| Crystal | Space group | Theory | Remark | Highest-frequency Γ mode without LO–TO splitting [cm⁻¹] |
|---|---|---|---|---|
| Cs₃TaSe₃Te | Cmc2₁ | PET-OMat-S (machine-learned potential) | without LO-TO splitting | 276 |
| Pb₄SnSeTe₄ | I4/mmm | PBEsol | without LO-TO splitting | 136 |
| Co2RhNi2Al5 | Amm2 | PET-OMat-S (machine-learned potential) | without LO-TO splitting | 378 |
| Ti2Ni4SnGa | P4/mmm | PET-OMat-S (machine-learned potential) | without LO-TO splitting | 254 |